single Pt adatom on the Ta(100) surface
functional: r²SCAN+rVV10
distance to the nearest Ta atom (at its lowest site): 2.68 Å
height above the clean surface's outermost atom (at its lowest site): 1.54 Å
Bader charge (at its lowest site): -1.27 e
magnitude of its Hirshfeld spin moment (at its lowest site): 0.00 μB